r²SCAN+rVV10 predicts that the band of the rock of CH3 bonded to Si (mixed with the antisymmetric Si-C stretch of CH3 bonded to Si; the 2nd highest in wavenumber of 3 such; 2 modes per cell) at the reacting site after the step SiHMe3 → SiMe3* + H* on bare Ir(111) (1.0 nm² cell) (remark: such values missed their lab check in r2SCAN+rVV10; the product may have lower forms) has a harmonic wavenumber of the band's lowest mode of 727 cm-1 and a harmonic wavenumber of the band's highest mode of 732 cm-1.

r²SCAN+rVV10 gives the band of the bend of SiH bonded to Ge and two Si (2 modes per cell) beside the reacting site before the step PH3(g) → PH2* + H* (at two bonded surface atoms (bare Ge and bare Ge)) on H/Si(110) (H-capped everywhere but the reacting site) (slab model with a cell area of 1.3 nm²) a harmonic wavenumber of the band's lowest mode of 609 cm-1 and a harmonic wavenumber of the band's highest mode of 642 cm-1.

r²SCAN+rVV10 predicts that the band of the symmetric N-H stretch of NH2 bonded to Hf (3 modes per cell) at the reacting site after the step N-HfCl(NH2)2* + NH3 → N-Hf(NH2)3* + HCl (earlier: HfCl4 binds at N-H and loses Cl as HCl, then NH3 replaces the grafted group's Cl with NH2, releasing HCl (twice)) on β-Si3N4(0001) with 6.0 NH2 and 6.0 NH per nm² (1.5 nm² cell) (remark: such values missed their lab check in r2SCAN+rVV10; the product may have lower forms) has a harmonic wavenumber of the band's lowest mode of 3467 cm-1 and a harmonic wavenumber of the band's highest mode of 3484 cm-1.

r²SCAN+rVV10 gives the band of the C-H stretch of CH3 bonded to C (the lower in wavenumber of 2 such; 2 modes per cell) at the reacting site after the step SiH3(NiPr2) → SiH3* + NiPr2* on bare Ru(0001) (1.0 nm² cell) (remark: such values missed their lab check in r2SCAN+rVV10; the product may have lower forms) a harmonic wavenumber of the band's lowest mode of 2866 cm-1 and a harmonic wavenumber of the band's highest mode of 2878 cm-1.

r²SCAN+rVV10 predicts that the band of the bend of GeH bonded to three Ge (8 modes per cell) at the reacting site after the step Ge-H* + SiMe3(NMe2) → Ge-SiMe3* + HNMe2 on hydrogen-terminated germanium (111) with one hydrogen atom on every surface atom (slab model with a cell area of 1.2 nm²) (remark: the product may have lower forms) has a harmonic wavenumber of the band's lowest mode of 566 cm-1 and a harmonic wavenumber of the band's highest mode of 608 cm-1.

r²SCAN+rVV10 predicts that the band of the umbrella of CH3 bonded to Al (4 modes per cell) at the reacting site after the step O-SiMe3* + Al2Me6 → O-Al2Me5* + SiMe4 (earlier: SiMe3(NMe2) binds at O-H and loses NMe2 as HNMe2) on α-cristobalite SiO2(101) with a single-silanol density of 4.9 nm⁻² (slab model with a cell area of 1.6 nm²) (remark: such values missed their lab check in r2SCAN+rVV10; the product may have lower forms) has a harmonic wavenumber of the band's lowest mode of 1187 cm-1, a harmonic wavenumber of the band's highest mode of 1221 cm-1, a harmonic wavenumber (as seen by a field normal to the surface) of 1217 cm-1 and a harmonic wavenumber (as seen by a field parallel to the surface) of 1195 cm-1.

r²SCAN+rVV10 predicts that the band of the wag of CH2 bonded to C and O (mixed with the umbrella of CH3 bonded to C; 3 modes per cell) at the reacting site after the step O-H* + Si(OEt)4 → O-Si(OEt)3* + EtOH on amorphous InGaZnO4 with 6.9 OH/nm² (slab model with a cell area of 1.2 nm²) (remark: such values missed their lab check in r2SCAN+rVV10; one small patch, and a learned potential made the glass; the product may have lower forms) has a harmonic wavenumber of the band's lowest mode of 1381 cm-1 and a harmonic wavenumber of the band's highest mode of 1408 cm-1.

r²SCAN+rVV10 predicts that the band of the rock of CH3 bonded to Al (2 modes per cell) at the reacting site after the step SiMe3* → SiMe2* + Me* (earlier: SiMe3(NMe2) dissociates at its bond to NMe2) on bare Al(111) (1.1 nm² cell) (remark: such values missed their lab check in r2SCAN+rVV10; the product may have lower forms) has a harmonic wavenumber of the band's lowest mode of 621 cm-1 and a harmonic wavenumber of the band's highest mode of 652 cm-1.

r²SCAN+rVV10 predicts that the band of the bend of CH bonded to two C and W (mixed with the C-N stretch of NH bonded to C and two W; the 2nd highest in wavenumber of 7 such; 2 modes per cell) at the reacting site after the step aniline → NHPh* + H* (aniline dissociates at a bond to H) on clean W(110) (slab model with a cell area of 1.1 nm²) (remark: such values missed their lab check in r2SCAN+rVV10; the product may have lower forms) has a harmonic wavenumber of the band's lowest mode of 1112 cm-1 and a harmonic wavenumber of the band's highest mode of 1116 cm-1.